{"formula": "Ba2SnGe2", "sg": "Cmmm", "xc": "r²SCAN", "bulk modulus [GPa]": 38}